Computed values

Task: estimate the r2SCAN result for Al4Si3O12 [I-42d].
Answer: volume per atom 9.3 Å³ per atom

Task: estimate the r2SCAN result for the Ge2W2Mo3N4Te6S2 (0001) surface [P3].
Answer: specific surface energy 0.02 J/m2

Q: What does r2SCAN give for MgInSe2 [P4/mmm]?
A: The theoretical density is 5.34 g/cm^3, the E_compound − E_competing phases is 130 meV per atom, the cohesion energy is 3.24 eV atom⁻¹ and the total DOS at the Fermi energy is 0.24 per eV per atom.

Task: estimate the r2SCAN+U result for Ru2WO6 [Pna21].
Answer: calculated smallest direct gap 0.29 eV

Task: estimate the HSE06 result for BaGa3AlThN6 [P1].
Answer: calculated energy gap 3.31 eV

Q: What does HSE06 give for Ag2ZnSiTe4 [I-42m]?
A: The calculated smallest direct gap is 0.96 eV, the theoretical density is 5.64 g/cm^3 and the E_compound − E_competing phases is 15 meV per atom.

Task: estimate the r2SCAN+rVV10 result for NbSbO4 [Pna21].
Answer: theoretical density 5.77 g/cm^3, E_compound − E_competing phases -36 meV per atom and cohesion energy 5.84 eV atom⁻¹
Experimentally, it has a density of 5.728 g/cm³ (stibiocolumbite, calculated from X-ray cell).

Q: What does r2SCAN give for GePS [Pnma]?
A: The shear modulus is 18 GPa and the elastic modulus is 44 GPa.

Q: What does r2SCAN give for Cu2HgSiTe4 [Pmn2_1]?
A: The κL along a at room temperature (BTE, r2SCAN) is 2.46 W m-1 K-1, the lattice contribution to the thermal conductivity along b at room temperature (Boltzmann transport, r2SCAN meta-GGA) is 1.77 W m-1 K-1, the lattice thermal conductivity κL in the c direction at room temperature from the phonon BTE with the r2SCAN functional is 2.27 W m-1 K-1, the phonon MFP at 50% of cumulative κL at room temperature from the Boltzmann transport equation with r2SCAN is 139.2 nm, the average lattice thermal conductivity κL at room temperature without isotope scattering (Boltzmann transport equation, r2SCAN) is 2.20 W m-1 K-1 and the four-phonon contribution to the total scattering rate of heat-carrying phonons at room temperature (BTE, r2SCAN) is 17.4 %.

Q: What does r2SCAN give for CaTi2O5 [Cmcm]?
A: The volume per atom is 11.7 Å³ per atom.

Task: estimate the PBEsol result for Li4ON2 [Imm2].
Answer: shear modulus 30 GPa and elastic modulus 72 GPa

Task: estimate the the Bethe-Salpeter equation for an X-ray absorption spectrum (on r2SCAN's bands) result for Be2NOF5 [P3].
Answer: O K-edge XANES first-peak cross section (BSE) 10.41 Mb

Task: estimate the r2SCAN result for LiTiNbO5 [Cmc2_1].
Answer: theoretical density 4.03 g/cm^3, E_compound − E_competing phases 17 meV per atom and cohesion energy 6.34 eV atom⁻¹

Task: estimate the r2SCAN result for RbRh5S8 [C2/m].
Answer: bulk elastic modulus 77 GPa

Q: What does r2SCAN give for MgZn4O5 [P3m1]?
A: The shear modulus is 44 GPa and the elastic modulus is 119 GPa.

Task: estimate the phonons alone in r2SCAN, at 300 K result for YMg5Rh [Cmcm] (spin-orbit: if heavy).
Answer: resistivity due to phonon scattering at room temperature, calculated with the r2SCAN functional and any correction for spin-orbit interaction 17.87 μΩ·cm and electron mean free path λ at room temperature (r2SCAN, with any SOC correction) 11.5 nm

Q: What does r2SCAN, Reuss's bound at 300 K give for Cs2NaFeF6 [Fm-3m]?
A: The r2SCAN Reuss-averaged bulk modulus at room temperature is 36.2 GPa.

Task: estimate the AMSET without the carriers' screening of phonons (r2SCAN's bands fitted to HSE06's, with spin-orbit coupling) result for CuAgAsP3 [P21] (temperature: 600, bands: hse06, carriers: holes, doping: 19).
Answer: μp at 600 K from AMSET 197 cm² V⁻¹ s⁻¹, AMSET hole mobility along the second-best axis at 600 K 222 cm² V⁻¹ s⁻¹, relative contribution of polar optical phonons to hole scattering in the pure crystal at 600 K 57 %, polar optical phonon scattering rate of holes in the pure crystal at 600 K 9.2 per ps, AMSET carrier mobility at a p-type doping level of 10¹⁹ cm⁻³ and T = 600 K 111 cm² V⁻¹ s⁻¹ and electrical conductivity σ computed with AMSET for 10¹⁹ cm⁻³ hole doping at 600 K 177 S/cm

Q: What does r2SCAN+U, harmonic give for TiV2O7 [P1]?
A: The softest zone-centre optic mode frequency (r²SCAN+U, negative when imaginary) is 62 1/cm, the highest zone-centre mode frequency from r²SCAN+U, neglecting LO–TO splitting is 1063 1/cm, the r2SCAN+U frequency of the lowest cell-doubling zone-boundary phonon (imaginary modes listed as negative) is 24 1/cm, the lowest phonon frequency ω_min in r2SCAN+U (negative if imaginary, otherwise set to 0) is 0 1/cm, the highest lattice vibrational frequency from r2SCAN with a Hubbard U correction is 1064 1/cm and the average phonon frequency (r2SCAN+U) is 402 1/cm.

Q: What does DD-RSH-CAM with spin-orbit coupling give for Bi2O3 [C2/c]?
A: The calculated energy gap is 3.50 eV.
When Bi2O3 (phase not stated) is measured, the band gap is 2.8 eV (n-type).

Q: What does r2SCAN give for the Zr2V3Al (10-13) surface [P6_3/mmc]?
A: The specific surface energy is 1.98 J/m2.

Q: What does r2SCAN give for Cu3Si [P6_3/mmc]?
A: The volume per atom is 11.6 Å³ per atom.

Task: estimate the Boltzmann equation in PET-MAD, on a structure that the potential relaxed and DFT didn't result for MgAl2GeAs4 [I-42m] (temperature: 300).
Answer: direction-averaged lattice thermal conductivity at room temperature from the phonon BTE with a machine-learning interatomic potential 28.52 W m-1 K-1, κph at room temperature along the most thermally conductive direction, from the BTE using a machine learning potential (MLP) 28.97 W m-1 K-1, min. principal κL (300 K, BTE, MLIP) 27.62 W m-1 K-1, lattice thermal conductivity anisotropy ratio κ_max/κ_min at room temperature (BTE, machine-learned potential) 1.05, mean phonon thermal conductivity κph at room temperature for isotopically pure material (Boltzmann transport, machine-learned force field) 29.06 W m-1 K-1 and average fractional linewidth Γ/ω at room temperature from the phonon BTE with an ML potential 0.48 %

Task: estimate the r2SCAN+rVV10 result for the (111) surface of HfOsTe [F-43m].
Answer: specific surface energy 1.74 J/m2

Task: estimate the r2SCAN result for SrAc2MoO6 [P2_1/c].
Answer: volume per atom 15.6 Å³ per atom

Q: What does r2SCAN+rVV10 give for CuAu-I ordered InGaAs2 [P-4m2] (temperature: 300)?
A: The lattice thermal conductivity κL in the c direction at room temperature from the phonon BTE with the r2SCAN functional is 18.69 W m-1 K-1.
In the lab, In0.5Ga0.5As (alloy, F-43m) shows a thermal conductivity of 0.05 W/(cm K) (polycrystal, lattice part, minimum of the alloy series).

Q: What does r2SCAN+rVV10 give for Hg13Cd2As8Cl12 [P2_1/c]?
A: The theoretical density is 7.08 g/cm^3, the E_compound − E_competing phases is -29 meV per atom and the cohesion energy is 2.13 eV atom⁻¹.

Q: What does r2SCAN give for DyZrB4 [P6/mmm]?
A: The theoretical density is 7.40 g/cm^3, the E_compound − E_competing phases is -12 meV per atom and the total DOS at the Fermi energy is 0.22 per eV per atom.

Task: estimate the r2SCAN result for the La7Ti8O24 (11-20) surface [R32].
Answer: specific surface energy 1.30 J/m2

Task: estimate the r2SCAN+rVV10 result for CdSb2Se2S2 [R-3m].
Answer: bulk elastic modulus 41 GPa

Task: estimate the r2SCAN result for RbNaMgCl4 [Pmc2_1].
Answer: bulk elastic modulus 27 GPa

Q: What does r2SCAN give for Sr6CaBi2F10 [I4/mmm]?
A: The formation energy per atom is -3.57 eV atom⁻¹.